Computed values

- gas-phase adduct of Ta(CH3)3Cl2 with SiH3N(CH3)2 preceding ligand exchange to Ta(N(CH3)2)(CH3)3Cl and SiH3Cl, total electron spin 0: ωB97X-D3(BJ) distance between the Si and Cl atoms that become bonded in the reaction 3.54 angstrom, Mayer bond order for the silicon–chlorine bond established in the course of the reaction 0.02
- the transition state of the gas-phase silylation VOCl3 + Si2Cl6 → VO(SiCl3)Cl2 + SiCl4, singlet path: ωB97X-D3(BJ) forming Si–Cl bond length 2.32 angstrom, BO_Mayer(Si–Cl) of the forming bond 0.65